Simulation summary

Q: What does non-SCC DFTB+LJ (tight binding) give for a nanosheet of rhombohedral BN (2-layer)?
A: The hole effective mass (harmonic mean over directions) is 0.655 m_0.